DFT results

We ran r2SCAN on an In atom (bonded to 6 O; 3.78 Å from the defect) at interstitial H (charge -1; as H on metal; nearest metals In at 1.8 Å, In at 1.9 Å, In at 2.9 Å, In at 3.0 Å and Ga at 3.7 Å) in amorphous indium gallium oxide with an atomic In:Ga ratio of 2:1 (remark: such values missed their lab check, which had only other elements; a learned potential made the glass; usually not the lowest form at this charge) and found that its ¹¹⁵In C_Q is -148 MHz and its EFG asymmetry parameter η is 0.66.
When an In atom (bonded to 6 O at 2.09 to 2.31 Å) in amorphous indium zinc oxide with an atomic In:Zn ratio of 1:5 (quenched structure 5, no defects) is calculated with r²SCAN with semicore states (remark: such values missed their lab check, which had only other elements; a learned potential made the glass), the ¹¹⁵In C_Q is 208 MHz.
When an In atom (bonded to 6 O; to 5 O without the defect; 2.80 Å from the defect) at interstitial H (charge -1; as a hydroxyl; nearest metals In at 2.4 Å, In at 2.7 Å, In at 2.8 Å, Ga at 2.9 Å and In at 3.4 Å) in a-In–Ga–Zn–O with cation ratio In:Ga:Zn = 10:1:1 is calculated with LAK on r²SCAN geometries (remark: such values missed their lab check, which had only other elements; a learned potential made the glass; the structure isn't a minimum in HSE06; it may ionize in a larger cell; metals trap two of the electrons, and in HSE06 such forms are almost never as stable as charge +1; includes a lasting rearrangement of the glass), the ¹¹⁵In C_Q is 456 MHz.
When an In atom (bonded to 5 O; 3.23 Å from the defect) at interstitial H (charge -1; as H on metal; nearest metals Zn at 1.6 Å, Zn at 1.8 Å, Ga at 2.5 Å, Zn at 3.1 Å and In at 3.2 Å) in a-In–Ga–Zn–O with cation ratio In:Ga:Zn = 1:3:6 is calculated with LAK on r²SCAN geometries (remark: such values missed their lab check, which had only other elements; a learned potential made the glass; usually not the lowest form at this charge), the ¹¹⁵In C_Q is 213 MHz.
We ran LAK on r²SCAN geometries on an In atom (bonded to 4 O; to 5 O without the defect; 2.91 Å from the defect) at an O vacancy holding one H (charge +1; as H on metal; the missing O was bonded to 1 In, 1 Ga and 1 Zn; nearest metals Zn at 2.0 Å, Ga at 2.0 Å, In at 2.9 Å, Ga at 3.1 Å and Ga at 3.2 Å) in a-In–Ga–Zn–O with cation ratio In:Ga:Zn = 1:2:1 (remark: such values missed their lab check, which had only other elements; a learned potential made the glass; the sign means little, as η is near 1) and found that its ¹¹⁵In C_Q is -181 MHz.
When an In atom (with a share of the trapped electrons; neighbours O at 2.07, 2.11 and 2.15 Å; nearest metal In at 2.94 Å; 3.76 Å from the defect) at an O vacancy holding one H (charge -1; as H on metal; the missing O was bonded to 3 In and 1 Zn; nearest metals In at 1.8 Å, In at 2.3 Å, Zn at 2.7 Å, In at 3.7 Å and In at 3.8 Å) in amorphous In-Zn oxide (In:Zn = 2:1) is calculated with LAK on r²SCAN geometries (remark: such values missed their lab check, which had only other elements; a learned potential made the glass; it may ionize in a larger cell; metals trap two of the electrons, and in HSE06 such forms are almost never as stable as charge +1), the ¹¹⁵In C_Q is -201 MHz and the EFG asymmetry parameter η is 0.71.
When an In atom (bonded to 5 O; 3.37 Å from the defect) at interstitial H (charge -1; as H on metal; nearest metals In at 1.9 Å, Ga at 1.9 Å, Zn at 2.6 Å, Ga at 2.8 Å and Zn at 3.1 Å) in amorphous In-Ga-Zn oxide (In:Ga:Zn = 1:4:1) is calculated with r2SCAN (remark: such values missed their lab check, which had only other elements; a learned potential made the glass; usually not the lowest form at this charge; includes a lasting rearrangement of the glass), the ¹¹⁵In C_Q is -157 MHz and the EFG asymmetry parameter η is 0.49.
We ran HSE06 on r²SCAN geometries on an In atom (bonded to 5 O and 1 H; to 6 O without the defect; 1.98 Å from the defect) at an O vacancy holding one H (charge +1; as H on metal; the missing O was bonded to 3 In; nearest metals In at 1.9 Å, In at 2.0 Å, In at 2.1 Å, In at 3.6 Å and In at 3.7 Å) in amorphous indium zinc oxide with an atomic In:Zn ratio of 5:1 (remark: such values missed their lab check, which had only other elements; a learned potential made the glass) and found that its ¹¹⁵In C_Q is 210 MHz.